Computed values

IrCoNiAl3 (Amm2), (010) surface, 6.2 Å film by hybrid DFT (HSE06) (remark: doubtful: it includes the strain energy of another functional's geometry) -> surface energy 1.9 J/m²
K$_{2}$AgAuS$_{2}$ (C2/m) by optB86b-vdW -> mean electron effective mass 0.46 electron masses
H4NI (P4/nmm), sheet, 2 layers by r2SCAN+SOC -> ionization potential 6.7 eV
LaNiGe (P6$_{3}$/mmc), point defect V$_\text{Ni}$[0], 24-atom cell, chemical potentials of the pure elements by DFT (r2SCAN) -> formation energy 0.8 eV
CsCuBr$_{3}$ (C222$_{1}$), point defect V$_\text{Cu}$[0], supercell size: 40 atoms by DFT (r2SCAN) -> mean outward shift of the defect site's first shell of neighbours 0.410 Å, largest shift of a host atom 0.870 Å
TiMnCo$_{4}$ (F$\bar{4}$3m), point defect V$_\text{Ti}$[0], supercell size: 24 atoms by BLYP -> density of states within about 0.4 eV of the Fermi level 1.230 states/eV per atom, spin polarisation near the Fermi level -31.55 %, net spin moment of the cell 32.57 μB, largest spin moment on one atom 3.340 μB
Zr5CuSb3 (P63/mcm), Fe substituting for Cu, 1 in 4 by DFT (r2SCAN) -> lattice constant a 8.611 Å, lattice constant c 5.832 Å, mean distance from the doped site to its 8 nearest neighbours 2.634 Å, change in volume per atom 0.152 %
CrTiZrN$_{3}$(110) surface (I4mm), 8.7 Å thick by PET-OMat-S (machine-learned potential) -> surface energy 0.9 J/m²
delta′-Ti$_{2}$N, point defect Al$_\text{Ti}$, substituted fraction x = 1/20 by DFT (PBEsol) -> substitution energy 1.6 eV
ScAu$_{5}$(010) surface (C2/m), 8.1 Å thick by hybrid DFT (HSE06) -> theoretical band gap 0.0 eV
Sc$_{5}$Co$_{2}$Ag (Fmmm) by r2SCAN+SOC -> density of states within about 0.4 eV of the Fermi level 0.947 states/eV per atom
Mn$_{3}$SnC (Pm$\bar{3}$m), point defect P$_\text{C}$, substituted fraction x = 1/8 by MACE-MPA-0 (machine-learned potential) -> substitution energy 0.3 eV